Q: What does rev-vdW-DF2 give for the Ru(C₂H₅)(CO)* fragmentation step giving Ru(C₂H₅)* + CO* on an Ru(10-15) slab?
A: The d_TS(Ru-C), breaking bond is 2.83 angstrom, the ν_imag of the transition state (magnitude, slab frozen) is 128 1/cm, the Q_ads^TS (Bader, net) is -0.49 e and the ZPE(TS) − ZPE(reactant state) is -0.02 eV.

Task: estimate the r2SCAN result for substitutional P on the Ti site in Pb₂ZrTiO₆ (PZT 50/50) (space group R3m).
Answer: nearest-neighbour P–O distance, charge state +1 1.70 angstrom, off-center displacement of P (charge state +1) 0.11 angstrom, nearest-neighbour P–O distance, charge state -1 1.55 angstrom and off-center displacement of P (charge state -1) 1.42 angstrom

Q: What does LAK on r2SCAN geometries give for a Zn atom (neighbours O at 1.94, 2.04 and 2.06 Å; H at 1.65 Å; nearest metal Zn at 2.82 Å; 1.65 Å from the defect) at an O vacancy holding one H (charge +1; as H on metal; the missing O was bonded to 2 In and 2 Zn; nearest metals Zn at 1.8 Å, Zn at 2.0 Å, In at 2.3 Å, In at 2.6 Å and Ga at 3.4 Å) in amorphous multicomponent oxide with In, Ga and Zn cations in a mole ratio of 2:1:1 (remark: such values missed their lab check; a learned potential made the glass)?
A: The ⁶⁷Zn quadrupole coupling C_Q (eQV_zz/h) is -15.8 MHz and the asymmetry η_Q of the quadrupole coupling tensor is 0.66.

Task: estimate the r2SCAN result for a Ga atom (neighbours O at 1.80, 1.85 and 1.89 Å; nearest metal Ga at 2.83 Å; 1.79 Å from the defect) with the most spin in its sphere at an O vacancy (charge +1; the missing O was bonded to 3 Ga; nearest metals Ga at 1.8 Å, Ga at 1.8 Å, Ga at 2.4 Å, Ga at 3.3 Å and Zn at 3.4 Å) in amorphous multicomponent oxide with In, Ga and Zn cations in a mole ratio of 1:2:1 (remark: a learned potential made the glass; this form is never the stable one in HSE06).
Answer: atomic s spin population ρ_s in the PAW sphere 0.062 electrons, p contribution to the atom's net spin in its projector augmented-wave (PAW) sphere 0.085 electrons and d spin density integrated over the atom's PAW sphere 0.012 electrons

Task: estimate the r2SCAN result for an O atom (bonded to 4 In; 3.77 Å from the defect) at an O vacancy holding two H (charge +2; as one H on metal and a hydroxyl; the missing O was bonded to 1 In and 2 Ga; nearest metals In at 1.8 Å, Ga at 1.8 Å, Ga at 2.7 Å, Ga at 2.9 Å and Ga at 3.5 Å) in a-In-Ga-O (cation ratio In:Ga = 3:1) (remark: such values missed their lab check; a learned potential made the glass).
Answer: ¹⁷O QCC (C_Q) 2.03 MHz and asymmetry η_Q of the quadrupole coupling tensor 0.44

Task: estimate the r2SCAN on r2SCAN+rVV10 geometries result for a C atom (bonded to 2 H and 2 C; C-C 1.49 to 1.52 Å) of gaseous 1-ethylcyclopentadiene (EtCpH) (isolated gas-phase molecule).
Answer: initial-state Bader charge of C (no core hole) 0.06 e and final-state Bader charge of C, including the core-hole charge -1.10 e

Q: What does LDA give for wurtzite AlN alloyed with In at 8.33% of the cation sites (film orientation (0001), +1% biaxial strain, Al₄₄In₄N₄₈ simulation cell, one quasi-random structure) (remark: not checked against measurements)?
A: The basal-plane static dielectric constant at fixed strain is 8.55 and the static dielectric constant along c at fixed strain is 10.05.

Task: estimate the RPBE//rev-vdW-DF2 result for Ta(NH₂)Cl₂* → Ta(NH)Cl₂* + H* on the N-terminated ε-TaN(10-11) surface.
Answer: forward activation barrier from the adsorbed reactant 1.13 eV